Formula; System; Method; Result
a 2-atom Nb cluster on monolayer WS2; lowest flat-lying form; r2SCAN+rVV10; "smallest Nb-Nb separation within the cluster 2.42 angstrom; shortest bond length to surface S 2.28 angstrom; net Bader charge of the cluster 1.74 e; net spin magnetization of the cluster by Hirshfeld partitioning 0.0 Bohr magnetons; adhesion energy relative to the free cluster frozen in its supported geometry (positive = bound) 3.39 eV"
adsorbed niobium cluster of 5 atoms on clean ZrN(100); lowest heaped or upright form; r2SCAN+rVV10; "smallest Nb-Nb separation within the cluster 2.49 angstrom; shortest bond length to surface N 2.09 angstrom; net Bader charge of the cluster -0.02 e; net spin magnetization of the cluster by Hirshfeld partitioning 2.5 Bohr magnetons; adhesion energy relative to the free cluster frozen in its supported geometry (positive = bound) 14.05 eV"